{"compound": "MgSnN2 (magnesium tin nitride)", "space_group": "No. 160", "method": "MACE-MPA-0 (machine-learned potential)", "enthalpy of formation [eV atom⁻¹]": -0.30}
{"compound": "YScAlN3", "space_group": "Imm2", "method": "DFT (PBEsol)", "enthalpy of formation [eV atom⁻¹]": -1.59}
{"compound": "CdHgSe2", "space_group": "P-4m2", "method": "MS2", "enthalpy of formation [eV atom⁻¹]": -0.37}
{"compound": "AlBNa2O6Zr", "space_group": "No. 160", "method": "DFT (PBE)", "enthalpy of formation [eV atom⁻¹]": -2.52}
{"compound": "Ti2Mo3Ni", "space_group": "Cm", "method": "r2SCAN meta-GGA", "remark": "doubtful: it includes the strain energy of another functional's geometry", "enthalpy of formation [eV atom⁻¹]": 0.12}
{"compound": "CLiS2", "space_group": "No. 14", "method": "LAK", "remark": "doubtful: it includes the strain energy of another functional's geometry", "enthalpy of formation [eV atom⁻¹]": -0.43}
{"compound": "CoPdSi2 (cobalt palladium silicide)", "space_group": "No. 4", "method": "DFT (PBE)", "remark": "doubtful: it includes the strain energy of another functional's geometry", "enthalpy of formation [eV atom⁻¹]": -0.38}
{"compound": "PtCoAl2 intermetallic", "space_group": "No. 123", "method": "DFT (PBE)", "enthalpy of formation [eV atom⁻¹]": -0.77}
{"compound": "CuLi2MoNaSe4", "space_group": "No. 111", "method": "PET-OMat-S (machine-learned potential)", "remark": "not the ground state", "enthalpy of formation [eV atom⁻¹]": -0.66}
{"compound": "LaAuSn", "space_group": "P63mc", "method": "r2SCAN meta-GGA", "enthalpy of formation [eV atom⁻¹]": -0.97}
{"compound": "NbMoN2 (niobium molybdenum nitride)", "space_group": "No. 174", "method": "PET-OMat-S (machine-learned potential)", "enthalpy of formation [eV atom⁻¹]": -0.70}
{"compound": "SnPb3Se2Te2", "space_group": "Pm", "method": "DFT-LDA", "remark": "doubtful: it includes the strain energy of another functional's geometry", "enthalpy of formation [eV atom⁻¹]": -0.39}
{"compound": "ordered ZrSi0.75Ge0.25", "space_group": "No. 10", "method": "DFT (PBEsol)", "remark": "doubtful: it includes the strain energy of another functional's geometry", "enthalpy of formation [eV atom⁻¹]": -0.65}
{"compound": "HfWN2 (hafnium tungsten nitride)", "space_group": "No. 156", "method": "r2SCAN meta-GGA", "enthalpy of formation [eV atom⁻¹]": -0.82}
{"compound": "HfFe2C", "space_group": "Fm-3m", "method": "DFT (PBE)", "remark": "doubtful: it includes the strain energy of another functional's geometry", "enthalpy of formation [eV atom⁻¹]": 0.85}
{"compound": "ordered W0.5Mo0.5S0.5Te1.5", "space_group": "No. 44", "method": "DFT (PBEsol)", "remark": "doubtful: it includes the strain energy of another functional's geometry", "enthalpy of formation [eV atom⁻¹]": -0.32}
{"compound": "BrCsITl", "space_group": "No. 123", "method": "r2SCAN meta-GGA", "remark": "doubtful: it includes the strain energy of another functional's geometry", "enthalpy of formation [eV atom⁻¹]": -1.42}
{"compound": "ordered Na0.5Li0.5CuSe", "space_group": "No. 99", "method": "DFT-LDA", "enthalpy of formation [eV atom⁻¹]": -0.63}
{"compound": "Fe2PtPdNi4 intermetallic", "space_group": "No. 47", "method": "PET-OMat-S (machine-learned potential)", "enthalpy of formation [eV atom⁻¹]": -0.09}
{"compound": "VW2N3 (vanadium tungsten nitride)", "space_group": "No. 155", "system": "R32 ordered phase, 42% dissimilar pairs", "method": "r2SCAN meta-GGA", "remark": "doubtful: it includes the strain energy of another functional's geometry", "enthalpy of formation [eV atom⁻¹]": -0.64}
{"compound": "Mn3Co2O5 (manganese cobalt oxide)", "space_group": "No. 166", "method": "DFT (PBE)", "enthalpy of formation [eV atom⁻¹]": -0.97}
{"compound": "ordered W0.5Mo0.5Te2", "system": "2D sheet", "method": "DFT (PBEsol)", "enthalpy of formation [eV atom⁻¹]": -0.16}
{"compound": "SnZnSe2", "space_group": "R-3m", "method": "PET-MAD-S 1.6 (machine-learned potential)", "enthalpy of formation [eV atom⁻¹]": -0.46}
{"compound": "SrFePbBi intermetallic", "space_group": "No. 139", "method": "DFT (PBEsol)", "remark": "not the ground state", "enthalpy of formation [eV atom⁻¹]": -0.09}
{"compound": "Ca2FeNbO6", "space_group": "P4/mmm", "method": "DFT (PBE)", "enthalpy of formation [eV atom⁻¹]": -2.48}
{"compound": "RuCu", "space_group": "P-6m2", "method": "DFT (PBEsol)", "enthalpy of formation [eV atom⁻¹]": 0.34}
{"compound": "K2MoCl6 (potassium molybdenum chloride)", "space_group": "No. 225", "method": "SCAN", "remark": "doubtful: it includes the strain energy of another functional's geometry", "enthalpy of formation [eV atom⁻¹]": -1.65, "observed": "formation enthalpy -1475 kJ/mol (single crystal, 298 K)"}
{"compound": "NbS2Se2Sn", "space_group": "No. 156", "method": "r²SCAN+rVV10", "remark": "doubtful: it includes the strain energy of another functional's geometry", "enthalpy of formation [eV atom⁻¹]": -0.62}
{"compound": "Y2MgSe4", "space_group": "Fd-3m", "method": "revPBE", "remark": "doubtful: it includes the strain energy of another functional's geometry", "enthalpy of formation [eV atom⁻¹]": -1.69}
{"compound": "I3K6N", "space_group": "No. 225", "method": "DFT (PBEsol)", "enthalpy of formation [eV atom⁻¹]": -0.77}
{"compound": "PdAu7 intermetallic", "space_group": "No. 65", "method": "DFT (PBE)", "remark": "doubtful: it includes the strain energy of another functional's geometry", "enthalpy of formation [eV atom⁻¹]": -0.03}
{"compound": "ScTa2V intermetallic", "space_group": "No. 25", "method": "PET-OMat-S (machine-learned potential)", "enthalpy of formation [eV atom⁻¹]": 0.25}